First-principles data

## chlorine (Cl) (P2$_{1}$/c)
HSE12s results
computed VBM–CBM gap: 3.93 eV

## SrBiS$_{2}$Cl (C2/m)
WC results
remark: doubtful: it includes the strain energy of another functional's geometry
E$_{f}$: -1.35 eV atom⁻¹

## SrAg2Te2 (P-3m1)
DFT (LDA) results
electron effective mass: 0.08 m_e

## MnSe (Cmc21)
PBEsol+U results
net magnetic moment μ: 0.00 μ_B/atom